Computed values

Within DFT-r2SCAN, Ag4 Nb1 Zn5 [P4/mmm, no. 123] is found to have a width of hyperbolic range of 0.00 eV and a mean interband ε2 from 800 to 2500 nm of 38.
inverse Heusler Fe$_{2}$NiSi was studied in DFT-r2SCAN, where its log moment slope with log volume equals 0.57 and its hydrostatic bulk modulus equals 210 GPa.
Within DFT-r2SCAN, ScNiRuSn [F-43m] is found to have a unscreened plasma energy of free electrons of 3.75 eV, a lowest plasmon of 14.52 eV, a sunlight absorbed by an opaque piece of 50 %, a daylight through a 10 nm film of 26 % and a mean interband ε2 from 800 to 2500 nm of 23.
Within DFT-r2SCAN, Au1 Ba5 Zn4 [P4/mmm, no. 123] is found to have a plasma frequency of 4.15 eV, a rms Fermi velocity of 5.06 ×10⁵ m/s, a resistivity times mean free path of 15.5 ×10⁻¹⁶ Ω m², a lowest plasma frequency of 3.88 eV, a highest plasma frequency of 4.28 eV and a resistivity times mean free path along best axis of 13.7 ×10⁻¹⁶ Ω m².